Relaxed structures from a DFT study of the aqueous oxidation of the Si-H bond of Si(OSiH3)3-H (a cluster model of silicon's native oxide) by H2SO5; 3 further explicit waters, its parts already together, multistep oxidation

They can include metastable forms and fragments. Learned potentials proposed many of the starting structures.

The reactants' complex (18 H, 11 O, 1 S and 4 Si atoms, singlet), relaxed in B3LYP-D4 in a continuum of water:
34
pbc="F F F"
Si -0.447 1.184 2.934
O 0.418 1.312 1.506
Si 0.226 2.133 0.096
O -1.343 2.407 -0.126
Si -2.876 2.409 -0.728
O 0.798 1.175 -1.111
Si 2.207 1.024 -2.008
H 0.987 3.385 0.136
O 2.574 -0.419 1.526
O 2.138 -1.41 0.583
S 1.318 -2.63 1.371
O 2.22 -3.16 2.367
O 1.069 -3.499 0.232
O 0.128 -2.001 1.928
O -2.081 -1.452 0.395
O 0.395 -2.81 -2.352
O -1.016 -0.797 -1.786
H 0.417 0.474 3.896
H -1.705 0.447 2.692
H -0.753 2.55 3.418
H -2.831 2.174 -2.189
H -3.648 1.334 -0.064
H -3.485 3.727 -0.44
H 3.373 1.166 -1.111
H 2.166 -0.314 -2.631
H 2.226 2.082 -3.043
H 1.826 0.229 1.511
H -0.44 -1.623 -2.063
H 1.197 -2.529 -2.822
H -1.323 -1.641 0.997
H 0.701 -3.095 -1.461
H -1.487 -1.043 -0.881
H -0.378 -0.07 -1.579
H -2.57 -0.722 0.808

The products' complex (18 H, 11 O, 1 S and 4 Si atoms, singlet), relaxed in B3LYP-D4 in a continuum of water:
34
pbc="F F F"
Si 0.063 0.721 3.305
O 0.417 -0.165 1.932
Si -0.449 -0.899 0.774
O -0.214 -2.486 0.814
Si -0.076 -3.886 -0.061
O -1.998 -0.507 0.952
Si -3.576 -0.866 0.598
H 2.176 0.283 1.304
O 2.951 0.756 0.942
O -1.331 0.948 -2.128
S -0.607 -0.316 -2.076
O -1.463 -1.488 -2.037
O 0.483 -0.399 -3.038
O 0.147 -0.291 -0.651
O 2.227 1.749 -3.033
O 2.023 2.589 -0.621
O -0.51 2.901 -0.334
H 1.357 1.026 3.949
H -0.632 1.966 2.906
H -0.797 -0.087 4.198
H -1.417 -4.338 -0.491
H 0.794 -3.654 -1.236
H 0.536 -4.893 0.834
H -4.375 -0.563 1.806
H -4.024 -0.022 -0.53
H -3.695 -2.3 0.254
H 3.448 0.087 0.445
H 1.016 2.705 -0.448
H 1.65 0.953 -3.105
H 3.122 1.444 -3.249
H 2.129 2.255 -1.59
H 2.383 1.856 -0.005
H -0.853 2.699 0.55
H -0.902 2.225 -0.933

An intermediate (18 H, 11 O, 1 S and 4 Si atoms, singlet), relaxed in B3LYP-D4 in a continuum of water:
34
pbc="F F F"
Si 3.21 -0.338 0.051
O 1.616 -0.46 -0.35
Si 0.252 0.426 -0.54
O -0.311 1.268 0.749
Si -1.371 1.353 2.006
O 1.374 2.046 -0.874
Si 1.389 3.446 0.071
H -0.316 0.673 -1.863
O -0.694 -1.088 -0.255
O -2.101 -0.76 -0.24
S -2.914 -1.621 -1.418
O -2.334 -1.237 -2.687
O -2.702 -3.026 -1.087
O -4.25 -1.128 -1.156
O -2.407 -4.041 1.414
O -0.396 -2.625 1.753
O 2.587 2.023 -3.136
H 3.991 0.159 -1.107
H 3.385 0.582 1.199
H 3.677 -1.694 0.419
H -0.842 2.365 2.949
H -2.705 1.777 1.522
H -1.474 0.044 2.693
H 2.37 4.341 -0.584
H 1.831 3.11 1.438
H 0.053 4.076 0.079
H -1.264 -3.247 1.691
H -3.145 -3.81 2.002
H -2.664 -3.714 0.516
H 3.248 1.311 -3.137
H -0.464 -1.973 0.956
H -0.459 -2.094 2.567
H 1.977 1.8 -3.858
H 1.853 2.055 -1.778
